{"compound": "C4H5LiO2", "space_group": "C2/c", "method": "r²SCAN + SOC", "r2SCAN+SOC band gap [eV]": 4.06}